Task: estimate the scalar-relativistic r2SCAN result for an isolated system of one neutral calcium atom and one neutral krypton atom (lowest electronic state found, positive if the Kr end is positive).
Answer: net electric dipole at a pair distance of 2 Å 2.04 D, net electric dipole at a pair distance of 2.2 Å 2.80 D, net electric dipole at a pair distance of 2.4 Å 3.23 D, net electric dipole at a pair distance of 2.6 Å 3.35 D, net electric dipole at a pair distance of 2.8 Å 3.20 D and net electric dipole at a pair distance of 3 Å 2.86 D

Task: estimate the optB88-vdW//rev-vdW-DF2 result for the TaN(10$\bar{1}$1) surface reaction Ta(CH$_3$)(NH$_2$)Cl$_2$* → Ta(CH$_3$)(NH)Cl$_2$* + H* (ε phase, N-terminated slab) (remark: this method puts whole depositions too far uphill).
Answer: Δ$_r$E for separately adsorbed species -1.34 eV

Q: What does transition-state theory on r2SCAN+rVV10 give for a single Cu adatom at a B step (with a triangular microfacet) of Au(111) (remark: this method missed its lab check on barriers; the prefactor is assumed, and may be tenfold off)?
A: The step-edge exchange rate per path for adatom descent at 25 °C is 1.8e+09 s⁻¹, the step-edge exchange rate per path for adatom descent at 100 °C is 7.7e+09 s⁻¹, the step-edge exchange rate per path for adatom descent at 250 °C is 4.1e+10 s⁻¹ and the step-edge exchange rate per path for adatom descent at 400 °C is 1e+11 s⁻¹.

Task: estimate the harmonic transition-state theory on r2SCAN+rVV10//rev-vdW-DF2 result for the bond scission of adsorbed CH$_3$N that gives CH$_2$N* and H* on molybdenum (321) (remark: the same calculation in rev-vdW-DF2 missed its lab check on barriers).
Answer: log10 of the forward rate coefficient in s⁻¹ at 200 °C 8.4, log10 of the forward rate coefficient in s⁻¹ at 300 °C 9.1, log10 of the forward rate coefficient in s⁻¹ at 400 °C 9.5 and log10 k$_b$ (s⁻¹ per site, unit coverages) at 300 °C 2.6